* K2NaI2Br (#71): GGA-PBEsol (remark: doubtful: the cell and its end members may not have kept one structure) energy relative to the composition-weighted average of K2NaI3 and K2NaBr3 in their Immm forms 6.720 meV atom⁻¹